Simulation summary

transition-state theory on optB88-vdW//r²SCAN+rVV10 predicts that tricarbonyl(trimethylenemethane)ruthenium adsorbed on a full inhibitor layer of HCOOH (bound by HCOOH + OH* → CHO2* + H2O; 1.4 per nm²) on methylated amorphous SiO$_2$ as a model for SiOCH, with 2.8 Si–CH$_3$ nm⁻² and 1.4 OH nm⁻² (at a gas pressure of 10 Pa, in a 1.45 nm² simulation cell) (remark: not checked against measurements; one patch of a glass that a learned potential made; the slab may have a lower form; with estimated vibrations) has a log10 θ$_{eq}$ of the intact molecule at 250 °C, neglecting reactions of -8.2.
transition-state theory on optB88-vdW//r²SCAN+rVV10 predicts that tetrakis(tert-butoxo)hafnium adsorbed on a full inhibitor layer of ethanol (bound by EtOH → C2H5O* + ½ H2; 6.7 per nm²), less one molecule per cell, on pristine W(110) (at a gas pressure of 10 Pa, in a 1.48 nm² simulation cell) (remark: not checked against measurements; the reference layer relaxed to a lower form; with estimated vibrations) has a log10 θ$_{eq}$ of the intact molecule at 250 °C, neglecting reactions of -6.3.
transition-state theory on r²SCAN+rVV10 gives (dimethylamino)trimethylsilane adsorbed on amorphous Si$_3$N$_4$ surface with 4.3 F atoms and 4.3 NH groups per nm² (at a gas pressure of 10 Pa, in a 1.16 nm² simulation cell) (remark: not checked against measurements; one patch of a glass that a learned potential made; the slab has a lower form) a log10 θ$_{eq}$ of the intact molecule at 250 °C, neglecting reactions of -7.5.